[mBEEF] cubic KFeO3 in Pm-3m, up-up-down magnetic order: magnetic moment = 0.40 μ_B/atom
[DFT (r2SCAN)] tetragonal CuNi5Zn2 in I4/mmm: magnetic moment = 0.23 μ_B/atom